According to PET-OMat-S (machine-learned potential), Ta2NbIr (space group P4/mmm) has a bulk modulus of 222 GPa.

According to DFT-PBEsol, WMoNaCs3O8 (space group P3m1) has a bulk modulus of 26 GPa.

At the PET-OMat-S (machine-learned potential) level, Ga2SrGe2 (space group P-3m1) (remark: doubtful: the cell is unstable against strain in DFT) shows a bulk modulus of 43 GPa.

At the DFT-PBEsol level, ScY3C2Se2 (space group P3m1) shows a bulk modulus of 109 GPa.

According to DFT (LDA), Be2Zn (space group Fd-3m) has a bulk modulus of 129 GPa.

At the MACE-MPA-0 (machine-learned potential) level, InNi4Sb (space group C2/m) shows a bulk modulus of 130 GPa.

According to PET-OMAD-S (machine-learned potential), Sc2Se3 (space group P21/m) has a bulk modulus of 37 GPa.

According to PET-OMat-S (machine-learned potential), SrNiAu2 (space group R3m) has a bulk modulus of 56 GPa.

According to MACE-MPA-0 (machine-learned potential), VNbTa4N6 (space group P-6) has a bulk modulus of 244 GPa.

According to DFT-PBEsol, Ta2ZrNbSi2 (space group I4mm) has a bulk modulus of 182 GPa.

According to DFT-HSE06, ZrSc2N3 (space group Immm) has a bulk modulus of 237 GPa.

According to DFT-r2SCAN, Sr2CaO3 (space group P-3m1) has a bulk modulus of 100 GPa.

At the DFT-PBEsol level, AgPdSc2 (space group Fm-3m) shows a bulk modulus of 108 GPa.

According to SevenNet-0+D3(BJ) (machine-learned potential), ThSeF2 (space group Pmmn) has a bulk modulus of 100 GPa.

According to DFT-PBEsol, Au3Cr (space group Pm-3m) has a bulk modulus of 157 GPa.

According to SevenNet-0+D3(BJ) (machine-learned potential), Pb2GeSiO8 (space group C2/m) has a bulk modulus of 188 GPa.

At the HSE12 level, AgBaGe3 (space group I4mm) shows a bulk modulus of 60 GPa.

According to DFT-PBEsol, Zn2HgS3 (space group R3m) has a bulk modulus of 70 GPa.

According to SevenNet-0 (machine-learned potential), Al2Au2MgSr (space group P-3m1) has a bulk modulus of 61 GPa.

At the MACE-MPA-0 (machine-learned potential) level, Hf2CO (space group P4/mmm) shows a bulk modulus of 254 GPa.

At the DFT-PBEsol level, Ti2CSb (space group P63/mmc) shows a bulk modulus of 151 GPa.

According to DFT-PBEsol, Hg5S2Se2Te (space group R3m) has a bulk modulus of 51 GPa.

At the PET-OMat-S (machine-learned potential) level, BiIn2LaS4 (space group P2/m) shows a bulk modulus of 40 GPa.

According to DFT-PBEsol, Mg2Cu3Zn3 (space group Amm2) has a bulk modulus of 95 GPa.